{"formula": "InAl3As4", "sg": "P-43m", "case": "(310) surface", "xc": "r²SCAN+rVV10", "specific surface energy [J/m²]": 1.11}